Calculations on the F-H pair (F off-centre on a vacant Mo site and interstitial H) in Mo in Im-3m (108-site supercell, 2.13 Å apart, sharing no host neighbours, F beside 5 Mo, H beside 3 Mo) with r²SCAN yield a shortest hydrogen-molybdenum distance of 1.89 angstrom.